First-principles data

trigonal ordered TlGaS₀.₅Te₁.₅ (No. 156) by r2SCAN+D3(BJ) (remark: without LO-TO splitting) -> maximum zone-center phonon frequency (no LO-TO splitting) 280 cm^-1
La3YLu2Se3S3 (Cm) by PBEsol -> longitudinal sound velocity vl (polycrystalline) 4.523 km s⁻¹, aggregate shear-wave velocity VS 2.458 km s⁻¹, Debye temperature from elastic constants 286.8 K